{"compound": "loss of one F atom from adsorbed SiHF to the Mo(110) surface, leaving SiH* and F*", "method": "harmonic transition-state theory on rev-vdW-DF2", "remark": "this method missed its lab check on barriers", "lg(k_fwd/s⁻¹) at 200 °C": 2.6, "lg(k_fwd/s⁻¹) at 300 °C": 4.3, "lg(k_fwd/s⁻¹) at 400 °C": 5.5, "log10(k_rev/s⁻¹) at 300 °C, per site at unit coverages": 5.9}